[r2SCAN] interstitial H near the interface of HfO2 on Si(001), 0.1 Å into the amorphous HfO2 from interface 2, the lower (001) face of Si against HfO2, bonded to 2 Si at charge +1, bonded to 1 Si at charge -1 (remark: one site in one model; shallow levels aren't counted): most stable defect charge state with the Fermi energy at the top of the silicon valence band = 1 e, defect charge state with the Fermi level at the Si conduction band edge = -1 e
[PBEsol] Si0.5Ge0.5(100), with OH on each dimer's Si and H on its Ge, on alternate sides of the row, band of the bend of GeH bonded to Ge and two Si (2 modes per cell) at the reacting site after the step O-H* + Hf(NMe2)4 → O-Hf(NMe2)3* + HNMe2, 1.2 nm² cell (remark: one random arrangement of the alloy; the product may have lower forms): intensity-weighted ⟨ν̃_harm⟩ = 533 cm⁻¹
[r2SCAN+rVV10] TiO2 (α-PbO2 prototype, 16 f.u.) with 1 Y-for-Ti and 1 Sb-for-Ti substitutions, lowest in energy of the arrangements tried, cell shape and volume relaxed (remark: this method missed its lab check; the rutile cell can't hold a distortion that may lower it; these methods wrongly put other TiO2 phases below rutile; the α-PbO2-type cell's phonons weren't tested): ΔE vs. rutile = -47.6 meV per formula unit
[HSE06 on r2SCAN geometries] amorphous In-Zn oxide (In:Zn = 1:5), Zn atom (bonded to 4 O; 3.25 Å from the defect) at an O vacancy (charge +2; the missing O was bonded to 4 Zn; nearest metals Zn at 1.7 Å, Zn at 2.4 Å, Zn at 2.7 Å, Zn at 2.9 Å and In at 3.1 Å) (remark: such values missed their lab check; a learned potential made the glass; includes a lasting rearrangement of the glass): electric quadrupole interaction constant C_Q(⁶⁷Zn) = -16.8 MHz
[RPBE on r2SCAN geometries] orthorhombic Ni2Si (Pnma, no. 62), vacancy-mediated lanthanum diffusion, substitutional on the Ni site, paired with a Ni vacancy, b < a < c setting, chemical potentials limited by the elemental phases or spontaneous vacancy formation, competing compounds neglected (remark: the same calculation in r2SCAN missed its lab check; the whole cell distorts, so it may depend on the cell's size; diffusion in real samples may be far faster): Ni-rich activation energy for diffusion via equilibrium vacancies = 1.76 eV, Si-rich activation energy for diffusion via equilibrium vacancies = 0.99 eV
[r2SCAN with a full core hole] amorphous In-Ga-Zn oxide (In:Ga:Zn = 3:1:2), O atom (of a hydroxyl; neighbours Zn at 2.01 Å (which has 4 O), Ga at 2.04 Å (5 O), Zn at 2.23 Å (5 O); H at 0.987 Å; 0.99 Å from the defect) at interstitial H (charge +1; as a hydroxyl; nearest metals In at 2.5 Å, Zn at 2.5 Å, Zn at 2.5 Å, Ga at 2.7 Å and Ga at 3.0 Å), 1 eV broadening, energy scale calibrated to ZnO's measured peak (remark: such values missed their lab check; a learned potential made the glass): X-ray absorption onset E_onset at the O K edge (0.25 Mb criterion) = 533.80 eV, O K-edge absorption centroid position in the 528–548 eV window = 539.47 eV, X-ray absorption peak energy E_p (O K edge, 1st of 3 peaks) = 536.3 eV, E_peak (O K-edge XAS, 2nd of 3 peaks) = 538.0 eV, photon energy at the 3rd of 3 O K-edge absorption maxima = 540.6 eV
[DD-r2SCAN] zinc-blende GaP (F-43m), vacancy of P, net spin 1 μB at charge -2 and 0 μB at charge -3 (remark: one charge is never the lowest (negative U); the same atoms are lower as another defect; such values missed their lab check): vertical excitation energy from the defect level to the CBM, initial charge state -3 = 0.73 eV, vertical emission energy for radiative hole capture at charge state -3 = 1.63 eV
[PBEsol] alpha-cristobalite SiO2 (101) surface carrying 4.9 × 10¹⁴ single silanols/cm², band of the bend of OH bonded to Si (mixed with the Si-O stretch of OH bonded to Si; one mode per cell) at the reacting site before the step O-Hf(OMe)3* → O-HfH(OMe)2* + H2C=O (earlier: Hf(OMe)4 monomer binds at O-H and loses OMe as MeOH), lateral cell size 1.6 nm² (remark: such values missed their lab check in r2SCAN+rVV10): harmonic frequency = 883 cm⁻¹
[PBEsol on rescaled r2SCAN geometries] tetragonal TaAs (I41md, no. 109), isolated 0.59 nm thick (001) slab, asymmetric slab of 4 atomic layers, ordered F adlayer (8.4 atoms/nm²) on the Ta-terminated top surface, 300 K, transport along the lower-conductivity in-plane <100> direction (remark: not checked against measurements): ballistic Landauer conductance per unit width at μ − E_F = -0.2 eV = 3.58 G₀/nm, ballistic Landauer conductance per unit width at μ − E_F = -0.1 eV = 3.74 G₀/nm, ballistic Landauer conductance per unit width at μ − E_F = +0.1 eV = 3.79 G₀/nm, ballistic Landauer conductance per unit width at μ − E_F = +0.2 eV = 2.89 G₀/nm
[DD-r2SCAN] monoclinic HfO2 (P21/c), Ta on Hf's site next to interstitial H, net spin 0 μB at charge +2 and 1 μB at charge +1, in a metastable form at charge +1 (remark: one charge is never the lowest (negative U); the pair isn't bound at some charges; the host also self-traps holes; such values missed their lab check): PL band width W(0 K) for hole capture by the +1 state = 0.58 eV
[LDA on r2SCAN+rVV10 geometries] a free-standing (10-10) film of 6 cation layers cut from wurtzite (P63mc) ZnO, 2×1 cell, bare, doped with 1 Mg for Zn per 34 Å² cell, dopants in the middle layers (remark: not checked against measurements): solution energy (taking up rock-salt MgO and giving off wurtzite ZnO) = 0.258 eV per Mg, absolute value of the change in the vacuum potential jump on dopant incorporation = 0.01 eV
[r2SCAN] non-crystalline Ga-Zn oxide of metal composition Ga:Zn = 1:5, O atom (bonded to 1 Ga and 3 Zn; 3.83 Å from the defect) at interstitial H (charge -1; as a hydroxyl; nearest metals Ga at 2.4 Å, Zn at 2.4 Å, Zn at 2.8 Å, Zn at 3.0 Å and Zn at 3.1 Å) (remark: such values missed their lab check; a learned potential made the glass; metals trap two of the electrons, and in HSE06 such forms are almost never as stable as charge +1; includes a lasting rearrangement of the glass; the sign means little, as η is near 1): electric quadrupole coupling constant C_Q of the O-17 nucleus = 3.43 MHz, quadrupolar asymmetry parameter η_Q = 0.95
[PBEsol on HSE06 geometries] ZnO, tin-silver pair (Sn_Zn–Ag_Zn), charge +2, spin 1/2, about C1 symmetry, nucleus: Sn with 5 O at 1.96 to 2.15 Å, part of the defect, 3.24 Å from the atom with the most spin (remark: the isotropic part lacks core polarization): a_iso(¹¹⁹Sn) = 29.7 MHz, anisotropic part (A∥ − a)/2 of the ¹¹⁹Sn hyperfine interaction = 0.48 MHz
[ωB97M-V//r2SCAN+rVV10] MeOH adsorbed on Si(111), with one F on each top Si atom, molecularly adsorbed at 0.87 per nm² (remark: not checked against measurements; an idealized termination): E_slab+ads − E_slab − E_ads,free = -0.42 eV
[PBEsol] cubic Ta (Im-3m, no. 229), Y substituting for Ta at a ⟨100⟩ edge dislocation, ⟨100⟩(011) slip system, dislocation line along ⟨011⟩, one defect every 9.3 Å along the dislocation: distance between Y and its closest neighboring atom in the bulk = 2.94 angstrom, net charge on the yttrium atom from Löwdin population analysis, in the bulk = -0.34 e
[ωB97X-D3(BJ)] intermediate of the gas-phase protolysis RuCp2 + PH3 → Ru(PH2)Cp + CpH, singlet, whose only reacting bonds are the old Ru-C and the new Ru-P, off the path: molar entropy at 298 K and 1 bar referenced to the isolated reactants = -129.2 J/(mol K), r(Ru–H) for the extra bond linking the two reactants = 1.56 angstrom, Ru-H Mayer bond order (extra bond between the reactants) = 0.81, net Hirshfeld charge on the first reactant moiety = 0.25 e
[DD-RSH-CAM] cubic Al8SbAs7 (F-43m, no. 216), nitrogen interstitial defect (N_i), alloy with an ordered atomic arrangement (remark: a lower state may be missing; this method missed its lab check): (+1/0) CTL above the VBM = 0.32 eV, (+1/0) CTL below the CBM = 1.47 eV
[ωB97M-V//r2SCAN+rVV10] MgF2 surface with (110) orientation, reaction Mg(SCH3)* + F* + CH3SH(g) → Mg(SCH3)2* + HF(g) at a top Mg atom (originally bonded to 5 F), lateral cell area of 1.58 nm² (remark: not checked against measurements; a state may be metastable): reaction energy of the ligand uptake step = 1.44 eV
[r2SCAN+rVV10] Ti-on-W substitutional defect in unsupported monolayer 2H-WS2 subjected to 2% equibiaxial compression (remark: depends on the cell's size; such values missed their lab check): (+1/0) CTL above the VBM = -0.19 eV, (+1/0) CTL below the CBM = 2.30 eV, vacuum-referenced (+1/0) charge transition level = -6.06 eV
[r2SCAN+rVV10] Cl substituting for the O of an O dangling bond backed by a single Si, near the a-SiO2/monolayer MoS2 interface, d_int = 1.5 Å (in a-SiO2, from interface #1) (remark: one site in one model; not checked against measurements): passivation reaction energy (negative if exothermic) exchanging atoms with Cl2 molecules and O2 molecules (Fermi level at mid-gap of monolayer MoS2) = -0.09 eV
[B3LYP-D4/C-PCM] second intermediate in Ge–O bond cleavage of Ge(OH)3-OGe(OH)3 (GeO2 cluster model) by HF in water, 1 further explicit water, etchant at 1 mol/L, associative path; at this point: adduct: r(Ge–O_leaving) = 1.789 angstrom, new Ge–F bond length = 1.829 angstrom, angle between the newly formed bond and the leaving-group bond = 93 °
[LDA] rock salt Zn0.67Mg0.33O with La on 12.5% of the cation sites and compensating vacancies on 6.25% of the cation sites, stress-free, one quasi-random Zn23Mg16La6O48 cell (remark: not checked against measurements): cell parameter a = 4.364 angstrom
[RPBE on rescaled r2SCAN geometries] hexagonal Ru (P63/mmc, no. 194), pair of substitutional copper (replacing ruthenium) and interstitial carbon atoms, supercell, N_sites = 96 (remark: not checked against measurements; only an order of magnitude, with no vibrational entropy): log₁₀ K_eq for the pairing reaction X + Y ⇌ XY at 100 °C (dilute limit, concentrations normalized per host atom) = 3.0, log₁₀ K_eq for the pairing reaction X + Y ⇌ XY at 400 °C (dilute limit, concentrations normalized per host atom) = 2.2
[ωB97X-D3(BJ)] gas-phase reaction Hf(NH2)Cl3 + NH3 → Hf(NH2)2Cl2 + HCl: Δ_rS(298 K, 1 bar) = -14.8 J/(mol K), ZPE contribution to the enthalpy of reaction = -10.1 kJ mol⁻¹
[r2SCAN] Zr at the coincidence interface of Mo(110) with bcc Ta(110), one solute atom per 0.63 nm², matched at 9:8 surface cells, rotated by 19.5°, Ta strained by 1.1% and 1.1% (remark: not checked against measurements; an idealized interface, with no sites tried inside the Ta; an atom of the conductor has entered the other material): free-surface segregation energy of a solute from a substitutional site in bulk Mo to the Mo fracture surface (negative if bound) = -1.01 eV
[r2SCAN] Zn on Ru's site in amorphous Ru72B28, mean over sites (remark: a learned potential made the glass): Bader charge on the Zn atom = 0.43 e, Bader atomic volume of Zn = 10.1 Å^3, m_Zn = 0 μ_B, nearest-neighbor distance of Zn = 2.25 angstrom
[HSE06 (relaxed in HSE06)] a-Ga-Zn-O (Ga:Zn = 1:2) containing an O_i defect (remark: a learned potential made the glass; not checked against measurements, and a related check on crystals missed): standard deviation of the (0/-2) charge transition level over sites = 0.19 eV, standard deviation of the (0/-1) charge transition level over sites = 0.37 eV, standard deviation of the (-1/-2) charge transition level over sites = 0.20 eV, site-to-site standard deviation of the charge transition level ε(0/-2) relative to the VBM = 0.20 eV, site-to-site standard deviation of the charge transition level ε(0/-1) relative to the VBM = 0.38 eV, site-to-site standard deviation of the charge transition level ε(-1/-2) relative to the VBM = 0.20 eV
[a collision-limit estimate on CCSD(T)//PBE0-D3(BJ)] gas-phase reaction Cr(CO)5(PF3) → Cr(CO)4(PF3) + CO (remark: not checked against measurements): log10(k∞,max/s⁻¹) at 200 °C = -1.7, log10(k∞,max/s⁻¹) at 300 °C = 1.8, log10(k∞,max/s⁻¹) at 400 °C = 4.3
[r2SCAN + T-matrix and Boltzmann transport] ZnSe, vacancy on the Se sublattice, defects of charge +2 at 1 × 10²⁰ cm⁻³, no scattering by free electrons or holes (remark: this method missed its lab check on dopants that give free carriers; the defect's scattering is probably a little low; a lower structure may have been missed; this charge state may not be the stable one): average rate of phonon scattering by defects at 0.5 THz = 0.42 ns⁻¹, average rate of phonon scattering by defects at 1 THz = 10 ns⁻¹, average rate of phonon scattering by defects at 1.5 THz = 78 ns⁻¹, average rate of phonon scattering by defects at 2 THz = 94 ns⁻¹, average rate of phonon scattering by defects at 3 THz = 110 ns⁻¹
[r2SCAN] amorphous In-Ga-Zn oxide (In:Ga:Zn = 1:2:1), O atom (bonded to 1 Ga and 2 Zn; 3.50 Å from the defect) at an O vacancy holding one H (charge -1; as H on metal; the missing O was bonded to 1 In, 1 Ga and 1 Zn; nearest metals Ga at 1.8 Å, Zn at 2.1 Å, In at 2.6 Å, Zn at 3.0 Å and Ga at 3.2 Å) (remark: not checked against measurements; a learned potential made the glass; it may ionize in a larger cell; metals trap two of the electrons, and in HSE06 such forms are almost never as stable as charge +1; without the cell's charged background, about 0.2 eV higher per unit of positive charge; with the core hole its sign may differ): initial-state ΔBE(O 1s) vs. the O mean in the defect-free film = -0.54 eV, ΔE_B(O 1s, initial state) with respect to the same site in the defect-free cell = -0.05 eV
[r2SCAN] HfSiO4 (I41/amd), interstitial Ar: nearest-neighbour distance d_NN of Ar (neighbour: O), charge 0 = 2.30 angstrom, nearest-neighbour distance d_NN of Ar (neighbour: O), charge -2 = 2.36 angstrom
[r2SCAN-D4/SMD//B3LYP-D4] the aqueous cleavage of the W-O bond of WO2(OH)-OWO2OH (a cluster model of WO3) by OH⁻, 2 further explicit waters, etchant at 1 mol/L, hydrolysis (remark: this method missed its lab check; rough, as its top isn't a saddle; the metal has fewer neighbors than in many solids, so may react far more easily than its film; the metal may hold too few waters; ωB97M-V's barriers on metals are below measured ones; forms with a further bridge, which can be much lower, were left out): Gibbs free energy of activation ΔG‡ at 25 °C for the greatest climb from the reactants or any previously reached minimum = 26.3 kJ mol⁻¹, log10 of the pseudo-first-order Eyring rate constant per bond in s⁻¹ at 25 °C and 1 mol/L etchant = 8.2